Calculated properties

## CoMn$_{2}$Ge (F-43m), -1% biaxial strain in the (001) plane
r2SCAN meta-GGA results
shortest Mn–X distance (X in the first shell): 2.577 Å
maximum first-shell Mn–neighbour separation r$_{max}$: 2.577 Å